Nb3Se4 [P63/m] by SOGGA -> density of states within about 0.4 eV of the Fermi level 0.407 states/eV per atom
MnFe₃Se₄ [P4̄2m], As_Se, substituted fraction x = 1/16 by GAM (remark: doubtful: it includes the strain energy of another functional's geometry) -> substitution energy 1.24 eV